Calculated properties

adsorbate-free Ta(110), reaction Cl* + SiMe3* → SiMe3Cl (ligand's removal by a reducing agent's fragment; following SiMe3Cl → SiMe3* + Cl*; the grafted Si is bonded to three Ta of the surface), surface cell area 1.23 nm² / r2SCAN+rVV10 / transition-state interatomic distance of the C–Ta bond broken in the reaction, larger of two values: 3.94 angstrom / lower bound on ν‡ (imaginary mode, absolute value): 144 cm^-1